First-principles data

1. (100) ordered Sn0.5Si0.5O2 surface (P-421m, tetragonal), 8.9 Å slab: DFT (LDA) conduction band minimum below the vacuum level 6.07 eV
2. molybdenum disulfide, isolated sheet: DFT-PBEsol conduction band minimum below the vacuum level 4.31 eV
3. ScN, (001) film, about 9 Å thick: DFT-PBE conduction band minimum below the vacuum level 3.43 eV
4. (010) orthorhombic lanthanum tantalate surface, 7.5 Å slab: DFT-PBE conduction band minimum below the vacuum level 3.02 eV
5. (110) chalcopyrite copper gallium diselenide surface, 11.9 Å slab: WC conduction band minimum below the vacuum level 4.16 eV [lab value: CuGaSe2 (I-42d): electron affinity 4 eV]
6. GeIBr, isolated sheet: DFT-r2SCAN conduction band minimum below the vacuum level 3.83 eV
7. (11-20) ordered AlP0.5As0.5 surface (P3m1, trigonal), 11.8 Å slab: DFT-PBE conduction band minimum below the vacuum level 3.94 eV
8. (0001) α-quartz silica surface (P3221, trigonal), 9.1 Å slab: HSE06@PBE conduction band minimum below the vacuum level 4.12 eV [lab value: SiO2 (amorphous): electron affinity 0.9 eV (300 K, approximate)]
9. (100) ordered Hf0.5Zr0.5Se2 surface (I-4m2, tetragonal), 10.5 Å slab: LAK conduction band minimum below the vacuum level 5.11 eV
10. (100) Si3GeSn2 surface (Imm2, orthorhombic), H-terminated 6.1 Å slab: DFT (LDA) conduction band minimum below the vacuum level 3.64 eV
11. CaSnO3 (R-3), (0001) surface, 5.1 Å film: DFT-PBEsol conduction band minimum below the vacuum level 1.21 eV
12. (110) zinc-blende mercury selenide surface, 4.3 Å slab: DFT-HSE06 conduction band minimum below the vacuum level 3.97 eV
13. (010) tantalum pentoxide surface (Cmmm, orthorhombic), 6.5 Å slab: DFT-PBEsol conduction band minimum below the vacuum level 3.73 eV [lab value: Ta2O5 (phase not stated): electron affinity 3.3 eV]
14. (11-20) silver bismuth sulfide surface (R-3m, rhombohedral), 6.2 Å slab: DFT-PBE conduction band minimum below the vacuum level 4.41 eV
15. (11-20) magnesium germanium nitride surface (P3m1, trigonal), 16.0 Å slab: DFT-PBE conduction band minimum below the vacuum level 3.98 eV
16. (110) B3 zinc oxide surface, 9.7 Å slab: HSE06@PBE conduction band minimum below the vacuum level 4.62 eV [lab value: ZnO (P63mc): electron affinity 4.35 eV (approximate)]